wurtzite AlN [P63mc], Pt on Al's site, charge -1, spin 1, about Cs symmetry, nucleus: Al with 4 N at 1.89 to 1.90 Å, 4.95 Å from the atom with the most spin by HSE06 hybrid DFT (remark: the isotropic part lacks core polarization) -> smallest-magnitude principal value of the ²⁷Al hyperfine tensor 7.12 MHz, ²⁷Al principal hyperfine constant Aii (middle in magnitude) 7.12 MHz, aluminum-27 A-tensor principal value with the largest magnitude 9.75 MHz